At the r²SCAN level, NbTiO3N (space group P-1) shows a static relative permittivity of 30.7. According to HSE06, NaHTeO3 (space group P-1) has a static relative permittivity of 5.5. According to HSE06, MgFrF3 (space group Pm-3m) has a static relative permittivity of 11.4. According to r²SCAN, Y6TeO12 (space group R-3) has a static relative permittivity of 14.0.